Calculated properties

Within LDA, WP4 (C2/m) is found to have a volume of 16.0 Å³/atom.